Calculated properties

the reaction Ru(CH3)* + O* → Ru(CH2)* + OH* on Ru(0001) by rev-vdW-DF2 (remark: this method puts whole depositions too far uphill) -> energy change of the surface reaction, each species adsorbed on its own 0.65 eV
the reaction CCHCHCC* → CHCC* + CHC* on Mo(110) by RPBE//rev-vdW-DF2 (remark: not checked against measurements) -> energy change of the surface reaction, each species adsorbed on its own -0.21 eV
densified a-SiO2, reaction Si-O + HF → Si-F + H-O of one molecule with one Si-O bond, attack at the Si of one SiO4 unit, 1.64 Å bond picked for low final-state energy, leaving O shared by 2 Si with a bridging angle of 123° by r2SCAN+rVV10 (remark: this method missed its lab check on reaction energies; the glass is a bond-switching model) -> Δ_rE relative to the infinitely separated molecule and glass, negative if exoergic -1.23 eV